polar orthorhombic hafnia (Pca2<sub>1</sub>), Al<sub>Hf</sub>–Al<sub>Hf</sub>, charge -1, spin 1/2, about C1 symmetry, nucleus: Hf with 7 O at 2.05 to 2.31 Å, 3.56 Å from the atom with the most spin
functional: PBEsol on HSE06 geometries
remark: this charge is never the stable one; the electron may be partly the host's own
Voronoi spin population of the atom: 0.002 electrons